Relaxed structures from a DFT study of Al on Ga's site at the Ga core of the 90° Shockley partial in GaAs (F-43m)

They can include metastable forms and reference structures, such as a clean host or a free molecule. Learned potentials proposed many of the starting structures, and made any amorphous part.

The defect in the dipole's cell (AlAs288Ga287, charge -2), relaxed in r2SCAN:
576
Lattice="19.6274 -19.6999 0.0151 21.968 19.6999 -0.0305 0 0 16.0337" pbc="T T T"
Ga 22.718 -15.993 0.01
As 22.621 -13.536 0.009
Ga 17.996 -12.711 0.01
As 10.979 -10.252 0.016
As 17.969 -10.249 0.009
As 24.878 -10.23 0.005
Ga 20.289 -9.431 0.01
As 20.328 -6.973 0.013
As 27.204 -6.98 0.009
Ga 29.511 -6.19 0.024
Ga 8.592 -6.114 0.016
Ga 15.703 -6.139 0.005
Ga 22.648 -6.145 0.014
As 8.507 -3.656 0.019
As 15.831 -3.683 0.002
As 22.775 -3.688 0.018
As 29.561 -3.74 0.021
Ga 3.811 -2.865 0.011
Ga 18.193 -2.868 0.014
Ga 25.105 -2.859 0.021
As 18.534 -0.424 0.017
Ga 1.11 0.416 0.019
Ga 20.863 0.417 0.016
As 35.439 2.817 -0.014
As 21.143 2.868 0.011
As 14.353 3.001 -0.004
Ga 23.48 3.699 0.015
Ga 16.637 3.751 0.008
As 30.6 6.107 0.01
As 16.708 6.185 0.007
As 23.584 6.158 0.006
Ga 19.002 6.992 0.002
Ga 25.917 6.969 0.01
Ga 32.937 6.955 -0.01
As 12.129 9.418 -0.008
As 19.022 9.438 -0.002
As 25.947 9.434 -0.001
Ga 14.436 10.188 0.005
Ga 21.319 10.265 -0.007
Ga 28.273 10.258 0.005
As 14.416 12.614 0.024
As 21.28 12.72 -0.017
As 28.246 12.724 -0.01
Ga 23.582 13.545 -0.016
As 23.475 16 -0.028
Ga 31.879 -3.025 0.148
As 3.452 -0.413 0.077
Ga 7.905 0.407 0.059
Ga 30.593 3.619 0.051
Ga 13.874 0.62 0.277
As 32.443 -0.636 0.553
Ga 11.631 0.611 1.306
As 34.706 -0.623 1.734
Ga 12.176 -6.051 1.945
As 12.239 -3.567 1.851
As 10.963 2.933 1.899
Ga 8.701 7.022 1.949
As 16.975 -16.82 2.005
Ga 19.277 -15.986 2.013
As 19.168 -13.532 2.012
As 26.043 -13.499 1.992
Ga 14.468 -12.743 2.011
Ga 21.473 -12.71 2.011
As 14.467 -10.259 2.007
As 21.443 -10.254 2.011
As 28.303 -10.248 1.995
Ga 30.609 -9.486 2.008
Ga 9.815 -9.392 2.026
Ga 16.801 -9.431 2.016
Ga 23.745 -9.419 2.013
As 30.599 -7.062 2.023
As 16.842 -6.963 2.023
As 23.78 -6.968 2.015
As 9.826 -6.898 2.014
Ga 19.181 -6.149 2.02
Ga 26.088 -6.145 2.015
As 5.024 -3.669 2.024
As 19.313 -3.69 2.028
As 26.203 -3.693 2.024
Ga 35.123 -3.033 1.97
Ga 21.657 -2.855 2.022
Ga 28.524 -2.891 2.049
Ga 14.682 -2.811 1.985
As 21.993 -0.409 2.014
As 28.854 -0.44 2.029
Ga 17.49 0.409 2.04
Ga 24.372 0.414 1.997
Ga 39.275 0.425 1.966
As 4.235 2.875 1.999
As 17.714 2.867 2.011
As 24.648 2.868 2.007
Ga 34.148 3.574 1.99
Ga 20.02 3.696 2.015
Ga 27.03 3.652 2.027
Ga 6.488 3.76 1.963
Ga 13.206 3.822 1.973
As 27.092 6.13 2.007
As 34.104 6.078 1.985
As 13.267 6.24 2.004
As 20.127 6.153 2.006
Ga 29.44 6.935 2.032
Ga 15.573 6.984 2.012
Ga 22.438 6.983 2.009
As 15.579 9.417 2.019
As 22.472 9.443 2
As 29.462 9.428 2.007
Ga 17.868 10.242 2.002
Ga 24.787 10.27 2
As 17.83 12.688 1.993
As 24.76 12.732 1.991
Ga 20.113 13.525 1.987
Ga 27.078 13.569 1.997
As 20.006 15.977 1.97
Ga 22.283 16.817 1.973
As 21.964 19.274 1.98
Ga 32.905 -6.339 2.062
As 32.902 -3.936 2.13
Ga 7.342 -2.791 2.062
As 15.199 -0.399 2.063
Ga 4.649 0.426 2.065
As 31.72 2.797 2.087
As 7.033 -0.335 2.203
Ga 31.185 0.394 2.327
As 11.748 -0.361 3.635
Ga 11.19 -2.75 3.914
As 38.094 -0.43 3.913
Ga 35.7 0.394 3.855
Ga 9.853 3.808 3.928
As 9.844 6.239 3.945
As 20.436 -16.822 4.015
Ga 22.727 -15.99 4.021
As 15.671 -13.548 4.011
As 22.619 -13.538 4.016
Ga 17.992 -12.72 4.014
Ga 24.91 -12.708 4.011
As 10.979 -10.265 4.022
As 17.971 -10.259 4.014
As 24.871 -10.261 4.014
Ga 13.3 -9.39 4.003
Ga 20.29 -9.437 4.015
Ga 27.166 -9.447 4.005
As 20.333 -6.98 4.017
As 27.172 -7.014 4.019
As 13.321 -6.9 3.984
Ga 29.47 -6.24 4.024
Ga 15.678 -6.11 4.023
Ga 22.649 -6.143 4.019
Ga 8.671 -6.002 4.025
As 36.236 -3.767 4.01
As 22.78 -3.691 4.019
As 15.774 -3.644 4.034
As 8.697 -3.493 4.029
Ga 3.783 -2.876 4.015
Ga 18.158 -2.851 4.024
Ga 25.104 -2.857 4.033
As 3.445 -0.42 4.016
As 25.429 -0.415 4.027
Ga 1.126 0.421 3.994
Ga 20.858 0.416 4.032
As 35.403 2.845 3.981
As 14.281 2.87 3.96
As 21.154 2.868 4.012
As 7.57 3.002 3.991
Ga 16.578 3.681 4.007
Ga 23.494 3.694 4.013
Ga 37.735 3.689 3.972
As 16.68 6.136 4.013
As 23.597 6.16 4.006
Ga 32.935 6.938 4
Ga 12.134 7.025 4.005
Ga 18.981 6.96 4.009
Ga 25.931 6.982 4.006
As 12.127 9.45 4.01
As 19.01 9.413 4.003
As 25.969 9.455 3.999
Ga 14.439 10.2 4.032
Ga 21.307 10.249 4.003
Ga 28.301 10.296 4.004
As 21.27 12.705 3.993
As 28.306 12.783 3.994
Ga 16.682 13.486 4.003
Ga 23.57 13.532 3.991
As 23.456 15.987 3.981
Ga 18.849 16.818 3.968
As 29.519 -3.828 4.05
Ga 31.8 -3.021 4.106
As 18.508 -0.408 4.082
Ga 27.8 0.344 4.12
Ga 14.046 0.396 4.051
As 28.162 2.815 4.051
Ga 30.571 3.587 4.11
As 30.598 6.086 4.057
As 14.418 12.623 4.058
Ga 8.07 0.613 4.29
As 31.448 -0.683 4.426
Ga 10.307 0.604 5.33
As 34.849 -0.474 5.935
Ga 39.253 0.414 5.93
As 10.937 2.927 5.908
As 16.953 -16.827 6.011
Ga 19.263 -15.998 6.017
As 19.159 -13.54 6.021
As 26.043 -13.497 6.028
Ga 14.495 -12.713 6.014
Ga 21.467 -12.718 6.021
As 21.434 -10.261 6.022
As 14.478 -10.241 6.004
As 28.309 -10.249 6.005
Ga 30.609 -9.461 6.028
Ga 9.814 -9.398 6.026
Ga 16.809 -9.428 6.016
Ga 23.737 -9.425 6.015
As 16.85 -6.968 6.012
As 23.768 -6.976 6.024
As 30.602 -7.036 6.034
As 9.825 -6.904 6.026
Ga 19.184 -6.154 6.018
Ga 26.074 -6.153 6.023
Ga 12.171 -6.054 6.008
As 5 -3.7 6.01
As 19.311 -3.7 6.015
As 26.179 -3.712 6.039
As 12.224 -3.567 6.006
Ga 21.65 -2.866 6.018
Ga 35.084 -2.934 6.002
Ga 7.305 -2.811 6.012
Ga 28.463 -2.824 6.019
As 21.964 -0.42 6.023
Ga 24.289 0.421 6.013
As 4.232 2.88 6.013
As 17.693 2.861 6.017
As 24.624 2.872 6.023
Ga 13.229 3.716 5.974
Ga 20.013 3.681 6.012
Ga 26.993 3.689 6.029
Ga 34.204 3.663 6.022
Ga 6.495 3.762 6.02
As 20.123 6.143 6.012
As 34.144 6.135 6.002
As 13.255 6.165 5.992
As 27.075 6.157 6.018
Ga 8.707 7.014 5.966
Ga 15.555 6.959 6.018
Ga 22.437 6.971 6.009
Ga 29.421 6.96 6.036
As 15.575 9.398 6.032
As 22.469 9.431 6.004
As 29.455 9.443 6.015
Ga 17.868 10.223 6.007
Ga 24.784 10.255 6.002
As 17.836 12.668 5.997
As 24.751 12.715 5.993
Ga 20.113 13.53 5.994
Ga 27.066 13.545 5.992
As 20.007 15.987 5.978
Ga 22.287 16.826 5.984
As 21.983 19.286 5.968
Ga 32.899 -6.27 6.073
As 32.872 -3.848 6.119
Ga 14.636 -2.782 6.061
As 28.989 -0.462 6.076
As 6.751 -0.4 6.094
Ga 4.472 0.416 6.053
Ga 17.314 0.416 6.079
As 31.887 2.779 6.114
As 14.92 -0.332 6.202
Ga 32.554 0.373 6.266
As 10.197 -0.385 7.638
Ga 10.812 -2.774 7.913
Ga 27.654 0.359 7.901
Ga 35.948 0.386 7.9
Ga 9.87 3.777 7.928
As 20.429 -16.825 8.024
Ga 22.719 -15.994 8.026
As 15.674 -13.534 8.023
As 22.622 -13.536 8.025
Ga 17.994 -12.713 8.027
Ga 24.903 -12.672 8.019
As 10.973 -10.263 8.033
As 17.964 -10.253 8.026
As 24.877 -10.231 8.021
Ga 13.305 -9.423 8.012
Ga 20.284 -9.436 8.026
Ga 27.18 -9.425 8.009
As 20.315 -6.98 8.029
As 27.2 -6.983 8.023
As 13.349 -6.948 7.991
Ga 22.631 -6.153 8.027
Ga 29.502 -6.185 8.035
Ga 8.594 -6.116 8.031
Ga 15.697 -6.143 8.02
As 36.233 -3.792 7.989
As 8.502 -3.659 8.033
As 15.824 -3.687 8.017
As 22.742 -3.701 8.033
As 29.541 -3.743 8.026
Ga 3.812 -2.865 8.027
Ga 18.185 -2.873 8.024
Ga 25.055 -2.862 8.022
As 18.52 -0.429 8.025
As 25.311 -0.42 8.047
As 38.244 -0.438 7.976
Ga 1.117 0.417 8.035
Ga 20.841 0.416 8.014
As 28.126 2.817 8.025
As 35.438 2.821 8.007
As 7.627 2.883 8
As 21.139 2.866 8.023
As 14.356 3 8.011
Ga 16.64 3.746 8.021
Ga 23.476 3.696 8.023
Ga 37.743 3.706 7.997
As 30.588 6.071 8.03
As 9.839 6.21 7.964
As 16.711 6.181 8.022
As 23.583 6.156 8.02
Ga 32.92 6.939 8.005
Ga 12.137 6.988 7.993
Ga 19.005 6.988 8.017
Ga 25.914 6.974 8.023
As 12.132 9.417 8.001
As 19.024 9.435 8.014
As 25.945 9.437 8.014
Ga 14.43 10.209 8.034
Ga 21.321 10.262 8.008
Ga 28.273 10.257 8.02
As 21.282 12.717 7.998
As 28.246 12.724 8.005
Ga 16.686 13.47 7.997
Ga 23.583 13.543 7.999
As 23.477 15.998 7.988
Ga 18.852 16.797 7.989
As 3.456 -0.413 8.094
Ga 7.908 0.401 8.074
Ga 30.539 3.563 8.069
As 14.404 12.644 8.064
Ga 31.845 -3.011 8.171
Ga 13.881 0.618 8.292
As 32.357 -0.62 8.601
Ga 11.638 0.612 9.325
As 34.67 -0.6 9.732
As 12.236 -3.568 9.871
As 10.965 2.934 9.915
As 16.981 -16.818 10.02
Ga 19.281 -15.985 10.029
As 19.168 -13.532 10.028
As 26.044 -13.501 10.007
Ga 14.459 -12.753 10.028
Ga 21.473 -12.712 10.027
As 14.459 -10.267 10.024
As 21.437 -10.258 10.027
As 28.305 -10.251 10.008
Ga 30.616 -9.499 10.018
Ga 9.812 -9.394 10.04
Ga 16.793 -9.438 10.032
Ga 23.74 -9.427 10.028
As 30.605 -7.077 10.022
As 16.832 -6.97 10.04
As 23.766 -6.978 10.029
As 9.825 -6.899 10.031
Ga 19.169 -6.157 10.036
Ga 26.073 -6.162 10.023
Ga 12.174 -6.051 9.96
As 5.027 -3.669 10.039
As 19.291 -3.698 10.046
As 26.158 -3.711 10.023
Ga 35.096 -3.007 9.993
Ga 21.626 -2.863 10.037
Ga 28.465 -2.91 10.027
Ga 14.68 -2.811 10.001
As 28.689 -0.453 9.962
Ga 24.215 0.431 10.031
Ga 39.298 0.43 9.985
As 4.236 2.874 10.015
As 17.714 2.862 10.027
As 24.615 2.873 10.033
Ga 34.135 3.556 10.006
Ga 20.019 3.692 10.031
Ga 26.997 3.676 10.029
Ga 6.489 3.758 9.978
Ga 13.21 3.821 9.989
As 20.128 6.149 10.023
As 27.076 6.146 10.031
As 34.09 6.064 10.002
As 13.268 6.24 10.019
Ga 29.432 6.93 10.04
Ga 8.702 7.019 9.964
Ga 15.575 6.981 10.026
Ga 22.438 6.982 10.023
As 15.583 9.415 10.032
As 22.473 9.442 10.015
As 29.46 9.424 10.022
Ga 17.872 10.239 10.019
Ga 24.787 10.271 10.016
As 17.835 12.685 10.01
As 24.762 12.733 10.007
Ga 20.118 13.521 10.004
Ga 27.08 13.57 10.012
As 20.014 15.973 9.989
Ga 22.29 16.815 9.991
As 21.979 19.273 10
Ga 32.89 -6.291 10.106
Ga 7.346 -2.79 10.08
As 15.201 -0.401 10.083
As 21.887 -0.412 10.055
Ga 4.653 0.426 10.082
Ga 17.492 0.405 10.058
As 31.686 2.748 10.117
As 32.851 -3.864 10.196
As 7.036 -0.335 10.221
Ga 30.966 0.367 10.352
As 11.748 -0.359 11.656
Ga 35.712 0.402 11.84
Ga 11.191 -2.75 11.933
As 38.102 -0.429 11.918
Ga 9.854 3.808 11.943
As 20.438 -16.823 12.032
Ga 22.728 -15.993 12.037
As 15.671 -13.546 12.026
As 22.617 -13.542 12.032
Ga 17.993 -12.72 12.029
Ga 24.908 -12.716 12.026
As 10.976 -10.266 12.038
As 17.968 -10.261 12.031
As 24.864 -10.271 12.029
Ga 27.16 -9.47 12.018
Ga 13.298 -9.392 12.02
Ga 20.287 -9.44 12.031
As 20.325 -6.984 12.034
As 27.156 -7.04 12.027
As 13.318 -6.901 12.001
Ga 29.467 -6.325 12.026
Ga 22.64 -6.151 12.032
Ga 15.675 -6.112 12.042
Ga 8.672 -6.001 12.042
As 29.449 -3.915 12.014
As 36.237 -3.762 12.013
As 22.755 -3.698 12.035
As 8.699 -3.493 12.048
Ga 3.788 -2.877 12.032
Ga 18.152 -2.854 12.05
Ga 25.073 -2.871 12.028
As 3.451 -0.421 12.035
As 25.324 -0.418 12.027
Ga 1.135 0.422 12.013
Ga 27.639 0.386 11.962
As 35.412 2.848 11.99
As 14.281 2.869 11.978
As 21.143 2.87 12.039
As 7.571 3.002 12.008
Ga 16.58 3.676 12.024
Ga 23.479 3.706 12.034
Ga 37.744 3.693 11.984
As 16.683 6.129 12.026
As 9.844 6.239 11.961
As 23.591 6.169 12.029
Ga 32.932 6.936 12.016
Ga 12.136 7.021 12.021
Ga 18.982 6.956 12.025
Ga 25.923 6.994 12.028
As 12.129 9.446 12.026
As 19.013 9.409 12.018
As 25.967 9.463 12.02
Ga 14.44 10.195 12.042
Ga 21.31 10.247 12.019
Ga 28.3 10.299 12.018
As 21.275 12.703 12.009
As 28.306 12.785 12.01
Ga 16.688 13.489 12.016
Ga 23.574 13.531 12.009
As 23.462 15.986 11.997
Ga 18.854 16.818 11.98
As 15.771 -3.646 12.054
As 18.484 -0.409 12.12
Ga 14.047 0.395 12.07
Ga 20.821 0.421 12.086
As 28.136 2.822 12.053
Ga 30.563 3.592 12.121
As 30.59 6.087 12.072
As 14.425 12.621 12.066
Ga 31.667 -3.047 12.201
Ga 8.071 0.614 12.309
As 31.143 -0.642 12.685
Ga 10.306 0.608 13.352
As 28.882 -0.612 13.812
As 34.811 -0.473 13.892
Ga 39.254 0.417 13.94
As 10.938 2.93 13.924
As 16.956 -16.826 14.024
Ga 19.266 -15.998 14.033
As 19.158 -13.541 14.037
As 26.042 -13.498 14.045
Ga 14.501 -12.707 14.031
Ga 21.466 -12.72 14.038
As 21.431 -10.264 14.038
As 28.308 -10.253 14.023
As 14.481 -10.237 14.021
Ga 30.611 -9.475 14.047
Ga 9.814 -9.394 14.042
Ga 16.813 -9.425 14.034
Ga 23.733 -9.436 14.032
As 16.853 -6.965 14.031
As 23.758 -6.987 14.038
As 9.825 -6.902 14.044
Ga 19.188 -6.152 14.038
Ga 26.066 -6.19 14.036
Ga 12.172 -6.052 14.025
As 5.002 -3.699 14.028
As 19.316 -3.698 14.038
As 26.134 -3.745 14.041
As 12.226 -3.563 14.028
Ga 28.44 -3.015 14.01
Ga 21.656 -2.863 14.045
Ga 35.08 -2.937 13.998
Ga 7.306 -2.811 14.034
As 4.231 2.88 14.03
As 17.69 2.862 14.04
As 24.618 2.881 14.043
Ga 13.229 3.718 13.991
Ga 20.009 3.686 14.038
Ga 26.981 3.69 14.034
Ga 34.226 3.675 14.034
Ga 6.495 3.762 14.037
As 20.121 6.146 14.034
As 34.15 6.145 14.017
As 13.254 6.166 14.011
As 27.075 6.157 14.035
Ga 8.707 7.01 13.983
Ga 15.557 6.951 14.029
Ga 22.434 6.975 14.032
As 15.579 9.388 14.037
As 22.469 9.434 14.025
As 29.454 9.449 14.03
Ga 17.869 10.221 14.02
Ga 24.783 10.259 14.024
As 17.841 12.667 14.008
As 24.751 12.717 14.014
Ga 20.118 13.528 14.008
Ga 27.067 13.546 14.01
As 20.013 15.986 13.988
Ga 22.292 16.826 13.998
As 21.983 19.286 13.98
As 30.603 -7.049 14.053
Ga 32.903 -6.292 14.078
As 32.871 -3.865 14.127
Ga 14.637 -2.784 14.079
As 6.752 -0.4 14.113
As 21.977 -0.416 14.059
Ga 4.473 0.416 14.073
Ga 17.305 0.418 14.114
Ga 24.303 0.433 14.055
As 31.903 2.809 14.125
Ga 29.42 6.97 14.05
As 14.913 -0.332 14.227
Ga 32.554 0.409 14.354
As 10.187 -0.393 15.656
Al 10.816 -2.77 15.934
Ga 35.916 0.369 15.896
Ga 9.869 3.777 15.945
As 20.428 -16.824 16.041
As 15.676 -13.535 16.039
Ga 24.903 -12.672 16.037
Ga 13.311 -9.416 16.03
Ga 27.183 -9.424 16.027
As 13.353 -6.941 16.008
As 36.239 -3.794 15.984
As 25.513 -0.418 15.991
As 38.227 -0.437 15.974
Ga 27.919 0.402 16
As 7.625 2.886 16.017
As 28.189 2.853 16.013
Ga 37.745 3.702 16.012
As 9.838 6.21 15.983
Ga 12.135 6.989 16.013
Ga 16.689 13.466 16.005
Ga 18.855 16.799 15.993
